FePtNi in P6̄m2, #187; r2SCAN; calculated bandgap: 0.00 eV